Simulation summary

Within GW (G0W0@r2SCAN), cubic BaF2 (space group Fm-3m) (+1.6% biaxial strain parallel to (110), zero out-of-plane strain) is found to have a calculated band gap of 9.71 eV. As measured, unstrained BaF2 (Fm-3m) has a band gap of 10.5 eV.
Within DFT (LDA), Cd3Hg3Se2Te4 (space group Cm) (remark: doubtful: it includes the strain energy of another functional's geometry) is found to have an energy of formation of -0.27 eV per atom.
Within DFT-PBEsol, Ti3TaN (space group Pm-3m) is found to have a bulk modulus of 192 GPa.
Within RPA@r2SCAN, ScPtPdZn (space group I-4m2) is found to have an energy of formation of -0.94 eV per atom.
LaScInN3 (space group P2/m) was studied in HISS, where its calculated smallest direct gap equals 2.156 eV.
Fe3MoAl2 (space group P3m1) was studied in DFT (LDA) (remark: doubtful: it includes the strain energy of another functional's geometry), where its energy of formation equals -0.10 eV per atom.
Within DFT-r2SCAN, MgZn2WN4 (space group I-42m) (remark: doubtful) is found to have a hole mass (harmonic mean over directions) of 0.880 m_e.
Li2CrOF5 (space group Cm) (in the Li2MoOF5 lattice) was studied in DFT-r2SCAN, where its largest spin moment on one atom equals 0.984 μB.
Within DFT (LDA), CoPd7 (space group Fm-3m) is found to have a volume of 13.8 Å³ per atom.
Within DFT-PBEsol, TaPt2Cu (space group Pmmm) is found to have a volume of 14.6 Å³ per atom.
Cu2SiCl6 (space group R3) was studied in r2SCAN+D3(BJ), where its calculated smallest direct gap equals 1.988 eV.
NiCN2 (space group P-6m2) (at 8 gigapascals) was studied in DFT-PBEsol, where its lattice constant a equals 2.946 Å, its lattice constant c equals 9.117 Å, its density equals 4.785 g/cm³, its mean distance to the nearest neighbour equals 1.427 Å, its shortest distance from C to its first shell of neighbours equals 1.238 Å and its longest distance from C to its first shell of neighbours equals 1.238 Å.